Calculated properties

Formula & Symmetry & Theory & E$_f$ [eV/atom] \\
\hline
Au$_3$Ta & Pm-3m, no. 221 & PBEsol & 0.27 \\